{"compound": "Ir3Y(100) surface", "space_group": "#12", "system": "12.9 Å slab", "method": "PET-OMAD-S (machine-learned potential)", "surface energy σ [J m⁻²]": 2.0}
{"compound": "ordered Al0.5In0.5N", "space_group": "#65", "method": "PBEsol", "shear modulus (VRH average) [GPa]": 64.93, "isotropic Young's modulus in the Voigt–Reuss–Hill (VRH) scheme [GPa]": 170.9, "energy relative to the composition-weighted average of AlN and InN in their P42/mnm forms [meV atom⁻¹]": 41.11, "Hill-averaged Poisson ratio": 0.316, "theoretical Vickers hardness (H_v, empirical model) [GPa]": 9.805, "polycrystalline longitudinal sound velocity [km/s]": 6.769}